Computed values

Task: estimate the a photodiode's simulation (drift-diffusion, with HSE06's gap and carriers and r2SCAN+rVV10's spectrum) result for orthorhombic CuCeRbSe3 [Cmcm].
Answer: bandwidth-efficiency product 0.00 GHz and quantum efficiency η at λ = 980 nm 0.00 %

Task: estimate the a photodiode's simulation (drift-diffusion, with HSE06's gap and carriers and r2SCAN+rVV10's spectrum) result for monoclinic InTeSe [P21/c].
Answer: bandwidth-efficiency product 0.00 GHz and quantum efficiency η at λ = 940 nm 0.00 %